We ran r²SCAN+rVV10 on rhombohedral chromium sesquisulfide [No. 148] (remark: the magnetic order is undecided) and found that its magnetization M is 0.0 μ_B/atom.
We ran HSE06 hybrid DFT on LaAcCl6 [No. 11] and found that its calculated band-gap energy is 6.0 eV.
When Ba2CePtO6 [Fm-3m] is calculated with r2SCAN meta-GGA, the magnetization M is 0.0 μ_B/atom.
We ran r2SCAN meta-GGA on lithium hexafluorophosphate [No. 163] and found that its calculated band-gap energy is 9.2 eV.
We ran r2SCAN meta-GGA on LuZn3 [No. 63] and found that its crystal density is 8.90 g cm⁻³, its energy relative to competing phases is 52 meV atom⁻¹, its atomisation energy per atom is 2.51 eV per atom and its Fermi-level density of states is 0.36 per eV per atom.
We ran r2SCAN meta-GGA on Ti3W2C3N2 [No. 139] and found that its crystal density is 9.58 g cm⁻³, its energy relative to competing phases is 170 meV atom⁻¹, its atomisation energy per atom is 7.14 eV per atom and its Fermi-level density of states is 0.43 per eV per atom.
We ran r²SCAN+U on Ge2V3O10 [P42/mnm] and found that its crystal density is 5.27 g cm⁻³ and its energy relative to competing phases is 1 meV atom⁻¹.
We ran DFT (PBE) on U2Ta3Si4 [No. 14] and found that its volume per atom is 18 Å^3/atom.
We ran r2SCAN meta-GGA on LuAl(HF2)3F3 [No. 146] and found that its crystal density is 3.78 g cm⁻³, its energy relative to competing phases is 50 meV atom⁻¹ and its atomisation energy per atom is 4.65 eV per atom.
We ran r²SCAN+D4 on SbAsClF7 [No. 2] and found that its energy relative to competing phases is 19 meV atom⁻¹.
When NaAlS2 [No. 122] is calculated with HISS, the calculated HISS band gap is 5.37 eV and the calculated Eg^dir − Eg (HISS) is 0.00 eV.
We ran HSE06 hybrid DFT on lithium hydroxide [No. 129] and found that its calculated band-gap energy is 5.9 eV.